Calculated properties

| formula | system | method | remark | result |
|---|---|---|---|---|
| a-SiO2 surface at a coverage of 4.1 F nm⁻² | etch step (*O)2SiF2 + NF3(g) → (*O)SiF3 + *ONF2 (NF3 breaking the Si-O back bond), at the Si that starts bonded to F at 1.56, F at 1.58, O at 1.60 and O at 1.61 Å, whose 1.61 Å bond breaks, 1.45 nm² cell | r²SCAN+rVV10 | one patch of a glass that a learned potential made; one site of one small amorphous model; the surface is metastable, as it has a lower form | outward dipole moment of the cell at the TS relative to the unreacted surface 0.45 e Å; change in outward dipole moment per cell from the initial surface to the adsorbed products -0.13 e Å |
| hydrogen-passivated silicon (111) surface | reaction GeH3SiH3(g) + H* → SiH3* + GeH4(g) (exchange with a surface group; the molecule's Si atom gives one of its own H atoms to the leaving group, and takes the surface's) at a surface Si atom, 1.15 nm² cell | r²SCAN+rVV10 | - | outward dipole moment of the cell at the transition state relative to the unreacted surface 0.03 e Å; Hirshfeld charge Q_Hirsh (reacting Ge, TS) 0.30 e; change in outward dipole moment per cell from the pre-reaction to the post-reaction surface (any gaseous product removed) 0.00 e Å |
| Ge(111), with one H on each top Ge atom | etch step (*Ge)3GeH + F2(g) → (*Ge)2GeHF + *GeF (F2 breaking the Ge-Ge back bond), 1.25 nm² cell | r²SCAN+rVV10 | - | change in outward dipole moment per cell after the reaction step and removal of any gaseous product, relative to the surface before the step -0.12 e Å |